{"formula": "LiCu₂P₂", "sg": "I4/mmm", "xc": "r2SCAN+rVV10", "ΔEf [eV atom⁻¹]": -0.38}